Computed values

## cubic RbPbI3 (#221)
PBE+SOC results
Poisson's ratio (Voigt–Reuss–Hill average): 0.318
isotropic aggregate VP: 2.286 km s⁻¹
vt (polycrystal): 1.180 km s⁻¹
θD^el: 105.3 K

## Cu3AgCl4 (#215)
GFN1-xTB (tight binding) results
Poisson's ratio (Voigt–Reuss–Hill average): 0.414
isotropic aggregate VP: 4.098 km s⁻¹
vt (polycrystal): 1.569 km s⁻¹
θD^el: 188.3 K

## double perovskite Ba2LuNbO6
PBE results
Poisson's ratio (Voigt–Reuss–Hill average): 0.244
isotropic aggregate VP: 6.049 km s⁻¹
vt (polycrystal): 3.519 km s⁻¹
θD^el: 471.5 K

## B1 ScAs
PBE results
Poisson's ratio (Voigt–Reuss–Hill average): 0.239
isotropic aggregate VP: 5.731 km s⁻¹
vt (polycrystal): 3.356 km s⁻¹
θD^el: 403.6 K